Calculations on KF·2H2O [Pmc2_1, orthorhombic] with r2SCAN+rVV10 yield a cV(298 K) of 1.22 J g⁻¹ K⁻¹.
With DFT-r2SCAN, we obtain for InF3 (indium trifluoride) [R-3c, rhombohedral] a cV(298 K) of 0.494 J g⁻¹ K⁻¹.
With r2SCAN+rVV10, we obtain for Hg3Te2Cl2 [I2_13, cubic] a cV(298 K) of 0.184 J g⁻¹ K⁻¹.
With r2SCAN+rVV10, we obtain for the magnesium zinc telluride Mg2ZnTe3 [Cc, monoclinic] a cV(298 K) of 0.285 J g⁻¹ K⁻¹.
With DFT-r2SCAN, we obtain for Ba2SrB2O6 [C2/m, monoclinic] a cV(298 K) of 0.406 J g⁻¹ K⁻¹.
Calculations on Na2HPO4 [P21/c] with DFT-r2SCAN yield a cV(298 K) of 0.902 J g⁻¹ K⁻¹.
With r2SCAN+rVV10, we obtain for I-copper(I) tetrathiomolybdate [I-42m, tetragonal] a cV(298 K) of 0.438 J g⁻¹ K⁻¹.
With DFT-r2SCAN, we obtain for α-NaTiO5P a cV(298 K) of 0.750 J g⁻¹ K⁻¹.